Simulation summary

Br4 Hg1 K2 (space group Pbam, No. 55) by r2SCAN+rVV10 -> K 3p orbital occupancy per atom 6.0, VBM-referenced center of mass of the occupied K 3p partial DOS -12.22 eV, Hg 5d orbital occupancy per atom 10, VBM-referenced center of mass of the occupied Hg 5d partial DOS -5.58 eV, Br 4p orbital occupancy per atom 5.7, VBM-referenced center of mass of the occupied Br 4p partial DOS -1.46 eV
Sc3PtCu2In3 (space group P-62m) by r2SCAN -> In 5s orbital occupancy per atom 1.2, centroid of the occupied In 5s PDOS (EF = 0) -6.04 eV, In 5p orbital occupancy per atom 2.6, centroid of the occupied In 5p PDOS (EF = 0) -2.69 eV
La5 Ni2 Zn1 (space group I4/mcm, No. 140) by r2SCAN -> La 5d orbital occupancy per atom 2.4, centroid of the occupied La 5d PDOS (EF = 0) -1.47 eV, La 4f orbital occupancy per atom 0.2, centroid of the occupied La 4f PDOS (EF = 0) -1.19 eV, Ni 3d orbital occupancy per atom 8.8, centroid of the occupied Ni 3d PDOS (EF = 0) -1.96 eV
As1 Ba2 Cu4 Sb3 (space group P-4m2, No. 115) by r2SCAN -> Sb 5p orbital occupancy per atom 4.2, centroid of the occupied Sb 5p PDOS (EF = 0) -2.81 eV, As 4s orbital occupancy per atom 1.9, centroid of the occupied As 4s PDOS (EF = 0) -10.70 eV, As 4p orbital occupancy per atom 4.0, centroid of the occupied As 4p PDOS (EF = 0) -3.04 eV
C1 O3 Tl1 (space group R-3, No. 148) by r2SCAN -> O 2p orbital occupancy per atom 4.7, VBM-referenced center of mass of the occupied O 2p partial DOS -3.33 eV
Al1 K1 Mn1 O4 (space group P2/m, No. 10) by r2SCAN+U -> O 2p orbital occupancy per atom 5.1, VBM-referenced center of mass of the occupied O 2p partial DOS -2.15 eV
La2 O6 Rh1 Sc1 (space group P21/c, No. 14) by r2SCAN -> Rh 4d orbital occupancy per atom 7.3, VBM-referenced center of mass of the occupied Rh 4d partial DOS -2.32 eV, O 2p orbital occupancy per atom 4.8, VBM-referenced center of mass of the occupied O 2p partial DOS -3.45 eV
In1 Ni4 Sb1 (space group Cmcm, No. 63) by r2SCAN -> Sb 5s orbital occupancy per atom 1.6, centroid of the occupied Sb 5s PDOS (EF = 0) -10.62 eV, Sb 5p orbital occupancy per atom 3.5, centroid of the occupied Sb 5p PDOS (EF = 0) -5.03 eV